Computed values

- activated complex of the gas-phase reaction in which SiH2Cl2 silylates GaF3 to yield Ga(SiHCl2)F2 and HF, singlet-state reaction: ωB97X-D3(BJ) length of the forming H–F bond 1.21 Å, MBO of the forming H–F bond 0.38
- the gas-phase reaction MoOF4 + B(OH)(OSiH3)2 → MoO(OB(OSiH3)2)F3 + HF, second reactant: a molecular model of boron's hydroxyl; surface modeled: silica: ωB97X-D3(BJ) distance between the newly bonded H and F atoms in the second product 0.93 Å, Mayer bond order of the second product's new hydrogen–fluorine bond 0.97
- post-reaction complex of the silylation TiF4 + SiH2Cl2 → Ti(SiHCl2)F3 + HF in the gas phase, calculated as a singlet: ωB97X-D3(BJ) r_H–F (bond formed during the reaction) 0.96 Å, Mayer bond order of the H–F bond formed in the reaction 0.83
- entrance-channel complex of the gas-phase NbF5 + H2O2 → Nb(OOH)F4 + HF protolysis, calculated as a singlet: ωB97X-D3(BJ) r_H–F (bond formed during the reaction) 1.92 Å, Mayer bond order of the H–F bond formed in the reaction 0.04
- gas-phase complex formed between WF6 and (CH3)2NNH2 before protolysis releases HF and leaves W(CH3N(CH3)NH)F5, calculated as a singlet: ωB97X-D3(BJ) r_H–F (bond formed during the reaction) 2.08 Å, Mayer bond order of the H–F bond formed in the reaction 0.00
- gas-phase reaction HF + Si(NH2)3 → H + SiF(NH2)3, second reactant: a molecular model of a K centre, which is a threefold Si with an unpaired electron; surface modeled: silicon nitride: ωB97X-D3(BJ) H–F interatomic distance for the bond that reacts in the first reactant 0.93 Å, Mayer bond order of the reacting H-F bond in the first reactant 0.97
- entrance-channel complex of the gas-phase RuF5 + N2H4 → Ru(NH2NH)F4 + HF protolysis, total spin 3/2: ωB97X-D3(BJ) (remark: spin-contaminated) r_H–F (bond formed during the reaction) 1.44 Å, Mayer bond order of the H–F bond formed in the reaction 0.22
- entrance-channel complex of the gas-phase HF + c-(NHSiH2NHSiH2) → NH2SiH2NHSiH2F reaction, singlet; second reactant: a molecular model of a silazane ring of two Si; surface modeled: silicon nitride: ωB97X-D3(BJ) H–F distance (bond broken in the reaction) 0.96 Å, Mayer bond order of the H–F bond broken in the reaction 0.89, Si–N distance (bond broken in the reaction) 1.76 Å, Mayer bond order of the Si–N bond broken in the reaction 0.99, r_H–N (bond formed during the reaction) 1.71 Å, Mayer bond order of the H–N bond formed in the reaction 0.12
- transition state for the gas-phase protolysis reaction TaF5 + H2O2 → Ta(OOH)F4 + HF, singlet-state reaction: ωB97X-D3(BJ) length of the forming H–F bond 1.07 Å, MBO of the forming H–F bond 0.62
- transition state of the gas-phase reaction MoF6 + cyclo[NHSiH2NHSiH2] → Mo(cyclo[NSiH2NHSiH2])F5 + HF, singlet path; second reactant: a molecular model of a silazane ring of two Si; surface modeled: silicon nitride: ωB97X-D3(BJ) length of the forming H–F bond 1.06 Å, MBO of the forming H–F bond 0.66
- activated complex of the gas-phase reaction in which SiH2Cl2 silylates TaF5 to yield Ta(SiHCl2)F4 and HF, singlet-state reaction: ωB97X-D3(BJ) length of the forming H–F bond 1.06 Å, MBO of the forming H–F bond 0.60
- the transition state of the gas-phase reaction HF + cyclo[OSiH2OSiH2OSiH2OSiH2] → HOSiH2OSiH2OSiH2OSiH2F, singlet path; second reactant: a molecular model of a siloxane ring of four Si; surface modeled: silica: ωB97X-D3(BJ) length of the breaking H–F bond 1.28 Å, bond order (Mayer) of the H–F bond undergoing cleavage 0.35, length of the breaking Si–O bond 1.79 Å, bond order (Mayer) of the Si–O bond undergoing cleavage 0.76, length of the forming H–O bond 1.10 Å, MBO of the forming H–O bond 0.58
- entrance-channel complex of the gas-phase MoF5 + HI → MoF4I + HF protolysis, doublet spin state: ωB97X-D3(BJ) r_H–F (bond formed during the reaction) 2.80 Å, Mayer bond order of the H–F bond formed in the reaction 0.00
- the product complex of the gas-phase reaction MoOF4 + HOSiH2OSiH2OH → MoO(OSiH2OSiH2OH)F3 + HF, singlet; second reactant: a molecular model of a pair of neighbouring silanols; surface modeled: silica: ωB97X-D3(BJ) r_H–F (bond formed during the reaction) 0.99 Å, Mayer bond order of the H–F bond formed in the reaction 0.79
- the transition state of the gas-phase protolysis ZrF4 + HCOOH → Zr(HCOO)F3 + HF, singlet path: ωB97X-D3(BJ) length of the forming H–F bond 0.99 Å, MBO of the forming H–F bond 0.79
- transition state for the gas-phase protolysis reaction BF3 + HCl → BClF2 + HF, singlet-state reaction: ωB97X-D3(BJ) length of the forming H–F bond 1.15 Å, MBO of the forming H–F bond 0.44